First-principles data

Formula & Space group & Theory & Minimum optical phonon frequency ω$_{min}$ at the Γ point (imaginary modes negative) [1/cm] \\
\hline
SrCuInS$_{3}$ & Cmcm, no. 63 & PBEsol & 42.18 \\